Calculated properties

| Formula | Space group | Method | Volume [Å³/atom] |
|---|---|---|---|
| silver copper palladium fluoride (AgCuPd₂F₈) | P-1, triclinic | DFT (r2SCAN) | 13 |